Simulation summary

As measured, MgTiO3 (R-3) has a band gap of 3.7 eV (298 K). We ran HSE06 on magnesium titanate (MgTiO₃) [P4mm] and found that its theoretical band gap Eg is 4.69 eV.
When ordered Cs₀.₅Rb₀.₅H [P4/mmm] (+2.4% (110) biaxial strain, out-of-plane dimension fixed) is calculated with HSE06@PBE, the theoretical band gap Eg is 3.39 eV.